At the DFT-PBEsol level, rhombohedral ordered Zr<sub>0.75</sub>Ti<sub>0.25</sub>N in R-3m shows a density of 7.01 g/cm³, an energy above competing phases of 37 meV/atom and a states at Fermi level of 0.34 per eV per atom.